DFT results

When rhombohedral B2 Ba1 O6 Po1 in R3̄, no. 148 is calculated with DFT-r2SCAN, the volume is 14.3 Å³ per atom. We ran r²SCAN+rVV10 on Tl2SeBr2Cl4 in I4/mmm and found that its volume is 27.4 Å³ per atom. We ran DFT-r2SCAN on orthorhombic Sc5 Y3 in Pmm2, no. 25 and found that its volume is 28.1 Å³ per atom. We ran r²SCAN+rVV10 on PmTb2In3Te6 in C2/m and found that its volume is 33.7 Å³ per atom. When YSc2Se in Cmcm is calculated with DFT-r2SCAN, the volume is 23.1 Å³ per atom. When orthorhombic Al5 La1 Zn2 in Immm, no. 71 is calculated with DFT-r2SCAN, the volume is 18.6 Å³ per atom. When orthorhombic Cu2 Pt3 Ti1 in Cmmm, no. 65 is calculated with DFT-r2SCAN, the volume is 14.0 Å³ per atom. We ran DFT-r2SCAN on tetragonal Mo1 Nb2 Ta1 in P4/mmm, no. 123 and found that its volume is 17.3 Å³ per atom. We ran r²SCAN+rVV10 on monoclinic Ba2 Br2 Hg1 O2 in C2/m, no. 12 and found that its volume is 25.9 Å³ per atom. When triclinic C₂₆H₃₄I₂N₆Ni in P1̄, no. 2 is calculated with r²SCAN+rVV10, the volume is 9.9 Å³ per atom. When C12H32CaO19 in C2 is calculated with r²SCAN+rVV10, the volume is 7.8 Å³ per atom. We ran r²SCAN+U on RbK4Pu3O12 in I4/m and found that its volume is 16.5 Å³ per atom.